HSE06 hybrid DFT predicts that Ni on Hf's site in HfSiO4 in I41/amd (charge -1, spin 3/2, about Cs symmetry, nucleus: Si with 4 O at 1.62 Å, 2.82 Å from the atom with the most spin) (remark: the isotropic part lacks core polarization) has an isotropic ²⁹Si hyperfine coupling a of 5.43 MHz and an axial ²⁹Si hyperfine coupling b (A∥ = a + 2b) of 0.53 MHz.

DD-PBE0 on HSE06 geometries predicts that a Sc–F defect pair (Sc$_{\mathrm{Si}}$–F$_{\mathrm{C}}$) in 4H-SiC (4H polytype, charge +1, spin 1/2, on the hexagonal site of C and the quasi-cubic site of Si, about Cs symmetry, nucleus: Si with 4 C at 1.87 to 1.90 Å, 2.89 Å from the atom with the most spin) (remark: the isotropic part lacks core polarization) has an isotropic ²⁹Si hyperfine coupling a of -38.9 MHz and an axial ²⁹Si hyperfine coupling b (A∥ = a + 2b) of -3.60 MHz.

r2SCAN on HSE06 geometries gives Sn on Ge's site next to a vacancy of Si in zinc-blende SiGe in F-43m (an ordered alloy, charge +1, spin 1/2, about Cs symmetry, nucleus: Si with 3 Ge at 2.39 to 2.44 Å and 1 Sn at 2.68 Å, 5.86 Å from the atom with the most spin) (remark: sensitive to the k-mesh; the isotropic part lacks core polarization) an isotropic ²⁹Si hyperfine coupling a of -59.0 MHz and an axial ²⁹Si hyperfine coupling b (A∥ = a + 2b) of -8.77 MHz.

HSE06 hybrid DFT predicts that a Ga–Al defect pair (Ga$_{\mathrm{Si}}$–Al$_{\mathrm{Si}}$) in low quartz (SiO$_2$) (charge -1, spin 1/2, about C1 symmetry, nucleus: Si with 4 O at 1.58 to 1.63 Å, 3.67 Å from the atom with the most spin) (remark: the isotropic part lacks core polarization) has an isotropic ²⁹Si hyperfine coupling a of 0.98 MHz and an axial ²⁹Si hyperfine coupling b (A∥ = a + 2b) of -0.28 MHz.